DFT results

compound	system	theory	result
Co(acac)3 adsorbed on Si-terminated CoSi2(111) precovered with 5.4 Cl per nm²	1.49 nm² cell, acac: acetylacetonate	rev-vdW-DF2	smallest bond length between C of the adsorbate and Si of the surface 1.98 angstrom; smallest bond length between C of the adsorbate and Co of the surface 2.09 angstrom; smallest bond length between O of the adsorbate and Si of the surface 1.75 angstrom; d_max(C-C) within the adsorbate 1.53 angstrom; largest Co-O bond length inside the adsorbate 1.99 angstrom; largest C-O bond length inside the adsorbate 1.48 angstrom
CH3CH2CH2CH–MoSi2(110) adsorption system (tetragonal substrate, molybdenum/silicon surface termination)	-	rev-vdW-DF2	smallest bond length between C of the adsorbate and Si of the surface 1.94 angstrom; smallest bond length between C of the adsorbate and Mo of the surface 2.43 angstrom; smallest bond length between H of the adsorbate and Mo of the surface 1.96 angstrom; C–H bond distance in the adsorbate 1.19 angstrom; d_max(C-C) within the adsorbate 1.53 angstrom